According to RPBE//r2SCAN+rVV10, the etch step (*O)3SiBr + HF(g) → (*O)3SiF + HBr(g) (HF replacing Br) on α-cristobalite SiO2(101) slab terminated by 4.9 single Si–OH groups per nm² of surface (A_cell = 1.63 nm²) (remark: not checked against measurements) has an adsorption energy ΔE_ads of the unreacted species (more negative = more strongly bound) of -0.26 eV, a net energy change from isolated reactants to isolated products of -0.65 eV, a reaction energy from separated reactants to adsorbed products of -0.70 eV and a desorption energy of the gas-phase product of 0.04 eV.

According to hybrid DFT (HSE06), a N substitutional on O (NO) in ordered Hf0.5Zr0.5O2 [Pc] (polar orthorhombic phase, Hf and Zr in alternate (001) planes, charge 0, spin 1/2, on the O site with 2 Hf and 1 Zr at a mean 2.11 Å, about C1 symmetry, nucleus: Hf with 6 O at 2.04 to 2.24 Å and 1 N at 2.18 Å, 2.18 Å from the atom with the most spin) (remark: this charge is never the stable one) has a Voronoi atomic spin population ρ of -0.006 electrons, a spin-up minus spin-down s occupation in the atom's PAW sphere of -0.001 electrons and a d-orbital spin population in the atom's PAW sphere of -0.008 electrons.

At the B3LYP-D4/C-PCM level, the second transition state in the aqueous cleavage of the In-Sb bond of In(OH)2(H2O)-SbH2 (a cluster model of InSb) by HBr (3 further explicit waters, etchant at 1 mol/L, its parts already together, direct path with no adduct; at this point: In-Br forms and In-Sb breaks) shows an In-Sb bond distance (bond to the leaving group) of 2.887 Å, a magnitude of the imaginary wavenumber of 47 1/cm, an In-Br distance (forming bond) of 3.577 Å and a forming bond–leaving group bond angle of 160 °.

According to B2GP-PLYP-D3(BJ)//ωB97X-D3(BJ), the gas-phase dissociative electron attachment e⁻ + V(O)Me2 → V(O)Me⁻ + CH3 (remark: not checked against measurements) has a thermochemical onset at 0 K of 1.50 eV.

At the hybrid DFT (HSE06) level, F on C's site in C [Fd-3m] (charge +2, spin 1/2, about C3v symmetry, nucleus: C with 4 C at 1.53 to 1.55 Å, 2.53 Å from the atom with the most spin, mean of 3 alike, the lower in isotropic coupling's size of 2 such) shows a smallest-magnitude principal component of the carbon-13 HFC tensor of 8.84 MHz, an intermediate-magnitude principal value of the ¹³C hyperfine tensor of 9.56 MHz, a largest-magnitude principal value of the ¹³C hyperfine tensor of 11.7 MHz and a core polarisation term of the ¹³C isotropic HFCC of -0.16 MHz.

According to a mean-field microkinetic model on r2SCAN+rVV10//rev-vdW-DF2 (worse than guessing on published processes), the NiSi2 film grown by thermal ALD from sequential Ni(CO)4 and SiH3Cl exposures, in that order, on Si-terminated NiSi2(111) (doses: 10 Pa for 2 s then 100 Pa for 10 s, with 5 s purges) (remark: this model missed its lab check; growth from the precursor alone may be false; the model has no sink for the precursor's carbon, so any that stays limits growth; some by-products' volatility is assumed; saturation is unsure, as dense layers rebuild the surface; unlimited, CVD-like growth from an endless supply of gas, off the film's composition) has a net Ni GPC at 300 °C of 0.99 atoms/nm², a net Si GPC at 300 °C of 0.14 atoms/nm², a net Ni GPC at 400 °C of 8.1 atoms/nm² and a net Si GPC at 400 °C of 4.4 atoms/nm².

According to LAK on r2SCAN geometries, an O atom (bonded to 1 In and 2 Ga; 3.18 Å from the defect) at an O vacancy (charge 0; the missing O was bonded to 1 In and 2 Ga; nearest metals Ga at 1.6 Å, Ga at 1.9 Å, In at 2.0 Å, Ga at 3.2 Å and In at 3.2 Å) in amorphous In-Ga oxide (In:Ga = 3:1) (remark: such values missed their lab check; a learned potential made the glass) has an electric quadrupole coupling constant C_Q of the O-17 nucleus of -3.70 MHz.

According to transition-state theory on optB88-vdW//r2SCAN+rVV10, the reaction MoCl5 → MoCl4* + Cl* at a full inhibitor layer of pyridine (bound by pyridine → C5H4N* + ½ H2; 4.7 per nm²) on bare Cu(111) (1.48 nm² cell, gas at 10 Pa) (remark: not checked against measurements; a product has no bond to the surface, and might desorb; each molecule is taken to wait as the bound ion; from a constrained structure, not a true saddle; the inhibitors move aside, over an unknown barrier; the top may be a constrained point on the way into the layer; with estimated vibrations) has a log10 of the back-reaction rate constant in s⁻¹ at 400 °C of 7.4.

At the DFT (r2SCAN) level, an O atom (neighbours Ga at 1.81 Å (which has 3 O), Zn at 1.99 Å (4 O), Zn at 2.11 Å (4 O), In at 2.30 Å (6 O); 3.06 Å from the defect) at an O vacancy (charge +1; the missing O was bonded to 1 In and 2 Ga; nearest metals Ga at 1.8 Å, Ga at 1.8 Å, In at 2.3 Å, Zn at 3.1 Å and Ga at 3.4 Å) in non-crystalline In–Ga–Zn oxide with [In]:[Ga]:[Zn] = 1:1:2 (remark: not checked against measurements; a learned potential made the glass; this form is never the stable one in HSE06) shows an oxygen-17 isotropic hyperfine coupling (HFC) of -24.7 MHz, a principal ¹⁷O hyperfine coupling constant of smallest magnitude of -15.4 MHz, an intermediate-magnitude principal value of the ¹⁷O hyperfine tensor of -15.6 MHz and a largest-magnitude principal value of the ¹⁷O hyperfine tensor of -43.1 MHz.

At the ωB97M-V//r2SCAN+rVV10 level, thiophene adsorbed on hydroxylated anatase TiO2(001), with 4.7 terminal OH per nm² (molecular adsorption, coverage 0.78 nm⁻²) (remark: not checked against measurements; the real surface's reconstruction is left out) shows a binding energy to the surface (negative if bound) of -0.59 eV.

At the DFT (r2SCAN) level, O at the Σ3 (111)[1-10] symmetric tilt grain boundary in bcc Mo (interstitial, 1.45 solute atoms per nm²) shows a nearest-neighbour O–Mo spacing (minimum) of 2.12 Å, a Bader charge on the oxygen solute of -1.25 e and a change in grain boundary normal expansion with respect to the clean boundary of 0.08 Å.

According to rev-vdW-DF2, the band of the rock of GeH3 bonded to Si (mixed with the motion of the slab's own bonds; 2 modes per cell) at the reacting site before the step GeH3* → GeH* + H2(g) (at two bonded surface atoms (Si-GeH3 and Si-H)) on Si(110) surface with all other sites capped by H (1.3 nm² per periodic cell) has an intensity-weighted band center in the harmonic approximation of 465 1/cm.

At the r2SCAN-D4//ωB97X-D3(BJ) level, the gas-phase dissociative ionization e⁻ + ReO2F2 → ReO2F⁺ + F + 2 e⁻ (remark: not checked against measurements) shows a thermochemical onset at 0 K of 14.46 eV.

According to DFT (r2SCAN), an O vacancy near the interface of amorphous HfO2 on amorphous InGa3Zn2O8 (4.0 Å into the amorphous InGa3Zn2O8 from interface 2, at a site bonded to 1 Ga + 3 In) (remark: one site in one model; shallow levels aren't counted; includes a wider rearrangement of the stack; a lower structure may be missing) has a most stable charge state over the full E_F range of the a-InGa3Zn2O8 bandgap of 2 e.

At the B2GP-PLYP-D3(BJ)//ωB97X-D3(BJ) level, the gas-phase ion-pair formation e⁻ + GeMeF2 → GeF2⁻ + CH3⁺ + e⁻ (remark: not checked against measurements) shows a thermochemical onset at 0 K of 10.04 eV.

At the optB88-vdW//rev-vdW-DF2 level, CH3I* on Ru(0001) (remark: the same calculation in rev-vdW-DF2 missed its lab check) shows a ΔE_ads (negative for stable adsorption) of -1.25 eV and a ΔE_form with CH4, HI and H2 gases as the energy reference of -0.62 eV.

According to hybrid DFT (HSE06), a Ni substitutional on Ga (NiGa) in GaN (charge 0, spin 3/2, about C3v symmetry, nucleus: Ni with 4 N at 1.94 to 1.95 Å, part of the defect and with the most spin) has a Voronoi atomic spin population ρ of 1.977 electrons, a spin-up minus spin-down s occupation in the atom's PAW sphere of -0.002 electrons, a net p-electron spin within the atom's projector augmented-wave sphere of 0.054 electrons and a d-orbital spin population in the atom's PAW sphere of 1.842 electrons.

At the rev-vdW-DF2//r2SCAN+rVV10 level, RuO4 adsorbed on bare TiN(100) surface (in-plane cell area 1.16 nm²) (remark: not checked against measurements; the adsorbed molecule has a nearly broken bond) shows an E_ads of the molecule (negative = bound) of -7.29 eV.

According to hybrid DFT (HSE06), a B substitutional on Mg (BMg) in MgAl2O4 spinel (remark: a lower state may be missing; a charge may not be stable; the host's gap may be too narrow; this method missed its lab check) has a (+/0) defect level above the top of the valence band of 6.77 eV, a (+/0) defect level below the bottom of the conduction band of 0.42 eV, a (0/-) defect level above the top of the valence band of 6.80 eV and a (0/-) defect level below the bottom of the conduction band of 0.39 eV.

According to PBEsol (partly with r2SCAN force constants) + T-matrix and Boltzmann transport, an As substitutional on O (AsO) in ZnO (neutral defect, S = 1/2, directionally averaged) (remark: the same calculation in r2SCAN missed its lab check; leaves out scattering by the defect's spin or reorientation; sensitive to a small gap between the defect's levels) has a lattice thermal conductivity at 300 K for a defect concentration of 1 × 10¹⁷ cm⁻³ of 46.3 W m-1 K-1, a lattice thermal conductivity at 300 K for a defect concentration of 1 × 10¹⁸ cm⁻³ of 45.2 W m-1 K-1, a lattice thermal conductivity (LTC) with 1 × 10^19 defects/cm^3 at T = 300 K of 38.8 W m-1 K-1, a κ_latt(300 K) at a defect concentration of 1×10²⁰ cm⁻³ of 23.3 W m-1 K-1 and a κ_ph (T = 300 K, n_def = 1 × 10²¹ cm⁻³) of 8.48 W m-1 K-1.

According to DFT (r2SCAN), an O atom (neighbours Ga at 1.86 Å (which has 4 O), Ga at 1.98 Å (5 O), Ga at 2.04 Å (5 O), Ga at 2.28 Å (4 O); 4.73 Å from the defect) at an O vacancy (charge +1; the missing O was bonded to 2 Ga and 1 Zn; nearest metals Ga at 1.7 Å, Ga at 2.5 Å, Zn at 2.8 Å, Ga at 3.4 Å and Ga at 3.6 Å) in amorphous Ga-Zn oxide (Ga:Zn = 5:1) (remark: a learned potential made the glass; it may ionize in a larger cell; this form is never the stable one in HSE06) has a s-like net spin within the atom's PAW radius of 0.009 electrons and an α minus β p-electron population in the atom's PAW sphere of 0.041 electrons.

At the ωB97M-V//ωB97X-D3(BJ) level, the gas-phase dissociative electron attachment e⁻ + Sn(nBu)Cl2 → Sn(nBu)Cl⁻ + Cl (remark: not checked against measurements) shows a thermochemical onset at 0 K of 1.36 eV.

At the r2SCAN on r2SCAN+rVV10 geometries level, wurtzite AlN with Be replacing Al at the 180° domain wall on (10-10) (inversion domain boundary of zigzag IDB* type, charge state -1, wall area per defect 185 Å², wall advancing as a flat plane) (remark: not checked against measurements; uncorrected for its images' field, which can attract the wall) shows an E_b (wall step through the defect, easier direction) of 5.415 eV, an activation energy of the single wall step that crosses the defect, taken in the harder direction of 5.614 eV, a largest overall uphill energy for the domain wall to get past the defect, easier of the two directions of 6.178 eV and a highest overall energy barrier for domain-wall motion past the defect in the harder direction of 6.178 eV.

At the ωB97M-V/SMD//B3LYP-D4 with no outer waters level, the aqueous [Rh(OH)2(H2O)4]⁺ ion (octahedral structure, 2S + 1 = 1) shows a Rh–OH Wiberg bond index of 0.58, a Rh–O_w Wiberg bond index (min) of 0.23 and a largest Rh–O(water) Wiberg bond index of 0.34.